Calculated properties

[HSE06] Co2RhAl3 (P4/mmm) (remark: without LO-TO splitting): maximum zone-center phonon frequency (no LO-TO splitting) = 406 cm^-1
[PBEsol] monoclinic LaBiO2Se (No. 11) (remark: without LO-TO splitting): maximum zone-center phonon frequency (no LO-TO splitting) = 437 cm^-1
[PET-OMAD-S (machine-learned potential)] tetragonal Hg4SeTe3 (No. 121), on the lattice of Cd4SeTe3 (remark: without LO-TO splitting): maximum zone-center phonon frequency (no LO-TO splitting) = 161 cm^-1
[r2SCAN] Al2B6N5P3 (P3m1), -4.5% biaxial strain in the (0001) plane (remark: without LO-TO splitting): maximum zone-center phonon frequency (no LO-TO splitting) = 1084 cm^-1